First-principles data

When HfZr3C2N2 in Pmm2 (2 + 2 superlattice) is calculated with rSCAN (remark: doubtful: it includes the strain energy of another functional's geometry), the formation energy from the elements is -1.60 eV/atom.
We ran PBEsol on Zn6SSe5 in Cm and found that its formation energy from the elements is -0.68 eV/atom.
When PdCuAu in P2/m (1 + 1 superlattice) is calculated with PET-OMat-S (machine-learned potential), the formation energy from the elements is -0.08 eV/atom.
We ran r²SCAN on cobalt monoboride (CoB) in Cmcm (remark: doubtful: it includes the strain energy of another functional's geometry) and found that its formation energy from the elements is -0.28 eV/atom.
We ran PBE+D3(BJ) on HfSTe in P3m1 and found that its formation energy from the elements is -1.24 eV/atom.
When PdPtTe2Se2 in Pm is calculated with optB88-vdW, the formation energy from the elements is -0.26 eV/atom.
When a sheet of GaS is calculated with optB88-vdW (remark: doubtful: it includes the strain energy of another functional's geometry), the formation energy from the elements is -0.75 eV/atom.
When BiMg2Li2As in Pmm2 (3 + 3 superlattice) is calculated with LDA (remark: doubtful: it includes the strain energy of another functional's geometry), the formation energy from the elements is -0.55 eV/atom.
We ran r²SCAN on Pt3Co3MoFe in P-4m2 (1 + 1 superlattice) (remark: doubtful: it includes the strain energy of another functional's geometry) and found that its formation energy from the elements is -0.14 eV/atom.
We ran PBEsol on rhombohedral perovskite lanthanum aluminate and found that its formation energy from the elements is -3.45 eV/atom. Measurements on it find a formation enthalpy of -3588 kJ/mol for La2Al2O6 (298 K).
When NiPdSe4 in P2/m is calculated with LDA (remark: doubtful: it includes the strain energy of another functional's geometry), the formation energy from the elements is -0.34 eV/atom.
When TiZrSiGe in Pm (1 + 1 superlattice) is calculated with PW91, the formation energy from the elements is -0.74 eV/atom.